Calculated properties

| formula | space group | system | method | remark | result |
|---|---|---|---|---|---|
| Ti₆CO₂ | P3̄1m | O-site B (B(O)), 1 in 6 | DFT (PBEsol) | - | density of states N(E) averaged over approximately EF ± 0.4 eV 0.843 states/eV per atom |
| PdAg | P-6m2 | (11-20) surface, 8.4 Å film | DFT (r2SCAN) | - | WF 4.5 eV |
| SrWO4 | P2/c | (010) surface, 5.8 Å film | HISS | - | computed Eg (direct) 7.075 eV |
| LuFeNO | P4/mmm | (110) surface, 9.2 Å film | hybrid DFT (HSE06) | - | magnetic moment per atom 1.0 μB per atom |
| double perovskite strontium aluminum tantalate | - | Al-site Sb (Sb(Al)), 1 in 4 | RS-DDH | - | computed maximum gap around the Fermi energy 3.357 eV; computed occupied-unoccupied gap 3.357 eV |
| TiSiC₂ | P4̄m2 | - | MS-PBEl | doubtful: it includes the strain energy of another functional's geometry | formation energy per atom -0.1 eV per atom |
| VNICl₃ | - | Cl-site S (S(Cl)) (site 3 of 3) in a sheet, 16.7% S | DFT-LDA | doubtful | total spin moment ms of the cell 0.018 Bohr magnetons; largest single-site spin moment (m_max) 0.003 Bohr magnetons |
| Al₂GaCuRh₂Hf₃ | Cm | Al-site Zn (Zn(Al)), 1 in 6 | r2SCAN+SOC | doubtful: the average over energy may be far from the value at the Fermi level itself, and can even change the other way | density of states N(E) averaged over approximately EF ± 0.4 eV 0.343 states/eV per atom |
| Ca2Pd3Sb2 | C2/m | neutral Sb vacancy, 28-atom cell | DFT (PBEsol) | - | density of states N(E) averaged over approximately EF ± 0.4 eV 0.432 states/eV per atom |
| Y4SiSe3 | I4/mmm | neutral Se vacancy (site 2 of 2), 32-atom cell, from the pure elements | DFT-LDA | doubtful: it includes the strain energy of another functional's geometry | energy of formation 4.7 eV |
| alpha-PbO2-type SnO2 | Pbcn | As substituting for O, 1 in 16 | DFT (PBEsol) | - | substitutional energy 6.1 eV |
| Zn₂SrCs₂S₄ | C2/m | (010) slab, 8.1 Å film | DFT (r2SCAN) | - | specific surface energy 0.5 J m-2 |
| Mn₅V₄Nb | P4/mmm | - | SevenNet-l3i5 (machine-learned potential) | - | formation energy per atom -0.3 eV per atom |
| Mo₂Ti₄Ge₅ | C2/c | Ge-site Pb (Pb(Ge)) (next to 2 Ge, 4 Mo and 5 Ti), 1 in 20 | DFT (PBEsol) | - | density of states N(E) averaged over approximately EF ± 0.4 eV 0.633 states/eV per atom |
| TiCuAl | P-6m2 | (11-20) surface, 10.5 Å film | DFT (PBEsol) | - | WF 4.4 eV |
| GaRuSr₄O₈ | Cmmm | - | DFT (r2SCAN) | not the ground state | length of lattice vector a 5.528 angstrom; unit-cell edge length b 12.47 angstrom; c 5.527 angstrom |